Within PBEsol, MnFeB (No. 127) (superlattice period 1 + 1) is found to have a density of 7.927 g/cm³, a mean distance to the nearest neighbour of 2.095 Å, a lattice constant a of 4.975 Å, a lattice constant c of 4.116 Å, a mean distance from Mn to its 15 nearest neighbours of 2.444 Å and a mean distance from Fe to its 15 nearest neighbours of 2.438 Å.

Rb2Pt3Se2S2 (No. 65) (superlattice period 2 + 2) was studied in r2SCAN, where its density equals 6.777 g/cm³, its mean distance to the nearest neighbour equals 2.690 Å, its lattice constant a equals 6.496 Å, its lattice constant b equals 11.13 Å, its lattice constant c equals 13.27 Å and its mean distance from S to its 3 nearest neighbours equals 2.369 Å.